DFT results

LaRu3GeSi (P63/mmc) | DFT (PBEsol) | formation energy per atom: -0.53 eV/atom
monoclinic Ba$_2$O$_6$RuZr (C2/m) | revTPSS (remark: doubtful: it includes the strain energy of another functional's geometry) | formation energy per atom: -2.43 eV/atom
orthorhombic As$_2$Ga$_2$InP (Imm2) | DFT (PBEsol) | formation energy per atom: -0.29 eV/atom
cubic titanium monophosphide (TiP) (Fm-3m), initialized in the C2/m phase | DFT (PBEsol) | formation energy per atom: -1.19 eV/atom [measured: TiP (hexagonal, P63/mmc): formation enthalpy -283 kJ/mol, or -1.47 eV/atom (298 K)]
AsCNb$_2$ MAX phase (P6$_3$/mmc) | DFT (PBEsol) | formation energy per atom: -0.75 eV/atom
orthorhombic O$_6$TiZr$_2$ (C222) | SevenNet-l3i5 (machine-learned potential) | formation energy per atom: -3.07 eV/atom
Na2CaSe2 (Ibam) | DFT (PBEsol) | formation energy per atom: -1.27 eV/atom
tetragonal Ba$_3$Hf$_2$O$_9$Ta (P4/mmm) | r2SCAN meta-GGA | formation energy per atom: -3.47 eV/atom
orthorhombic Bi$_2$Na$_2$O$_3$S (Imm2) | MACE-MPA-0+D3(BJ) (machine-learned potential) | formation energy per atom: -1.31 eV/atom
monoclinic NbNi$_2$Sc (Pm) | DFT (PBE) | formation energy per atom: -0.30 eV/atom
monoclinic C$_2$Ge$_2$Si$_3$Ta (Pm) | r2SCAN meta-GGA (remark: doubtful: it includes the strain energy of another functional's geometry) | formation energy per atom: 0.11 eV/atom
CoTi3O7 (R-3) | PBE+U | formation energy per atom: -3.05 eV/atom
hexagonal SSeSn (P6$_3$mc) | PET-OMat-S (machine-learned potential) (remark: doubtful: it includes the strain energy of another functional's geometry) | formation energy per atom: -0.08 eV/atom
cubic AgMo$_3$ (Pm-3n) | PET-OMAD-S (machine-learned potential) | formation energy per atom: 0.37 eV/atom
rhombohedral Li$_2$O$_6$SZr (R3) | r2SCAN meta-GGA (remark: doubtful: two programs disagree under PBEsol) | formation energy per atom: -2.15 eV/atom
tetragonal CuIMgP (P4/mmm) | DFT (PBE) | formation energy per atom: -0.06 eV/atom